Computed values

[PBE] Zr2CS MAX phase [P63/mmc], B substituting for C, 1 in 8: substitution energy E_sub = 0.57 eV
[PBEsol] Ta2CAl [R-3m], (11-20) surface, 6.2 Å film: mean density of states in a window of roughly ±0.2 eV centred on EF = 0.524 states/eV per atom
[PBE] (001)-oriented orthorhombic Cl2Ga surface [Pnna, no. 52], 14.2-Å-thick slab: ionization potential (IP) = 6.96 eV
[r2SCAN] monoclinic MoSi4W [P21/m, no. 11], neutral missing Si atom (next to 3 Mo, 5 Si and 2 W), 24-site supercell: average outward displacement of the defect's nearest neighbors = -0.015 Å, largest host-atom relaxation distance = 0.097 Å
[r2SCAN] (100)-oriented monoclinic NbO2 surface [C2/m, no. 12], 18.4-Å-thick slab: mean density of states in a window of roughly ±0.2 eV centred on EF = 0.312 states/eV per atom
[PET-OMAD-S (machine-learned potential)] GaBAl6N8 [Cm]: ω_max(Γ) of the simulation cell = 909.6 cm-1
[PBEsol] (11-20)-oriented hexagonal CoFe surface [P-6m2, no. 187], 7.4-Å-thick slab (remark: doubtful): mean density of states in a window of roughly ±0.2 eV centred on EF = 2.571 states/eV per atom
[PBEsol] (11-20)-oriented rhombohedral Al2O3 surface [R-3, no. 148], 7.2-Å-thick slab: E_vac − E_CBM = 3.72 eV [experimental value: Al2O3 (phase not stated): electron affinity = 1.35 eV]
[PET-OMAD-S (machine-learned potential)] tetragonal Ge3Pt4Si [I4mm, no. 107]: cell volume per atom = 15.4 Å³ per atom
[HSEsol] orthorhombic NbO10Ta3 [Amm2, no. 38], neutral missing O atom (site 2 of 6), 28-site supercell (remark: doubtful: the cell, or its vacuum, may be too small for this result): calculated largest eigenvalue gap in the neighborhood of the Fermi level = 2.534 eV, calculated highest occupied to lowest unoccupied eigenvalue gap = 1.351 eV
[HSE06@PBE] orthorhombic O4Sn3Zn [Pmm2, no. 25], two-dimensional (2D) nanosheet, 1 ML: calculated band gap = 3.44 eV
[PBEsol] CaCd3 [Pm-3m], (111) surface, 5.3 Å film: E_vac − EF = 3.62 eV
[MACE-MPA-0 (machine-learned potential)] ScInO3 [R3c], (11-20) surface, 8.1 Å film: surface energy per unit area = 1.31 J/m²
[r2SCAN] monoclinic Co2Pd2Si4TiV3 [Pm, no. 6]: mean density of states in a window of roughly ±0.4 eV centred on EF = 0.615 states/eV per atom
[PBEsol] MoSn3O8 [Cmmm]: bulk modulus K = 188 GPa
[PET-OMat-S (machine-learned potential)] RuNiGe2 [P21], (100) surface, 4.7 Å film: surface energy per unit area = 1.32 J/m²